Computed values

DFT (LDA) gives neutral Al$_{Ti}$ in Al$_{3}$Ti$_{2}$Hf$_{2}$ (Cmmm) (supercell of 28 atoms) an average DOS within approximately ±0.4 eV of the Fermi level of 0.659 states/eV per atom.